Computed values

crystal; case; functional; remark; E_diss at 0 K [eV]
gas-phase dissociation AcOtBu⁺ → (CH3)3COCO + CH3⁺; parent molecule: tert-butyl acetate; ωB97M-V//ωB97X-D3(BJ); not checked against measurements; 4.19